Calculated properties

According to DFT (r2SCAN), Nb2Sb24O41 [P222] has a V/N of 15.5 Å3/atom. At the Boltzmann equation in the hybrid HSE06, with Ge's mass set to 118.7 level, cadmium orthogermanate (Cd2GeO4) [Imma, no. 74] (temperature: 300, grain: 20, mass of: Ge, mass: 118.7) shows a direction-averaged lattice thermal conductivity κ_lat at room temperature from the HSE06 phonon BTE with one element's atomic mass altered of 5.68 W/mK, a κ_L along the highest-κ_L direction with one element's mass modified (BTE, HSE06, 300 K) of 6.36 W/mK, a smallest principal value of the HSE06 BTE lattice thermal conductivity tensor at room temperature with the mass of one element artificially altered of 5.33 W/mK, a ratio of maximum to minimum directional lattice thermal conductivity at room temperature from the Boltzmann transport equation with HSE06 and a modified atomic mass for one element of 1.19, an average isotopically pure lattice thermal conductivity at room temperature (BTE, HSE06, atomic mass of one element changed) of 5.74 W/mK and a phonon ⟨Γ/ω⟩ at room temperature (HSE06, BTE, modified mass for one element) of 3.70 %. According to Boltzmann equation in PET-MAD, on a structure that the potential relaxed and DFT didn't, Ca2CdSeS2 [Cmcm, no. 63] (temperature: 300) has a mean phonon thermal conductivity κ_ph at room temperature from the Peierls-Boltzmann equation with a learned interatomic potential of 4.33 W/mK, a largest principal value of the lattice thermal conductivity tensor at room temperature (machine learning interatomic potential, phonon BTE) of 8.65 W/mK, a MLIP-BTE phonon thermal conductivity at room temperature, minimised over all directions of 2.16 W/mK, a highest-to-lowest directional ratio of lattice thermal conductivity κ_l at room temperature obtained by solving the BTE with a machine learning potential (MLP) of 4.02, an isotopically pure mean κ_L at room temperature (MLIP, BTE) of 4.37 W/mK and a mean relative phonon linewidth at room temperature (BTE, machine-learning potential) of 2.39 %. According to G0W0 with the Bethe-Salpeter equation (from r2SCAN), BaBS3 [P21/c, no. 14] (remark: estimated for the indirect exciton, with the direct one at 3.30 eV) has a computed optical band gap (G0W0-BSE) of 3.20 eV.